Computed values

Ti3Co2Au3 (P-62m), at 4 GPa by PBEsol+DMFT -> calculated band gap 0.00 eV
CoRuTa (P6₃/mmc) by WC -> density of states within about 0.2 eV of the Fermi level 0.674 states/eV per atom
SSeSi (I-4m2) by DD-RSH-CAM -> calculated band gap 2.56 eV
CoTeY₃ (P2₁/m), shear strain of +3% between the [010] and [100] directions by hybrid DFT (HSE06) -> calculated band gap 0.00 eV
Ag₂In (C2/m) by DFT (PBEsol) -> density 9.893 g/cm³, mean distance to the nearest neighbour 2.862 Å, lattice constant a 10.62 Å, lattice constant b 3.181 Å, lattice constant c 6.923 Å, β of the conventional cell 108.3 °
BaCoO₈Se₂ (R-3), ↑↑ spin arrangement by DFT (r2SCAN) -> magnetic moment 0.25 μB per atom
AlRhRuTi (F-43m) by DFT-LDA -> bulk modulus 242 GPa
BaCaPb₄ (Pnma) by hybrid DFT (HSE06) -> volume 34.0 Å³ per atom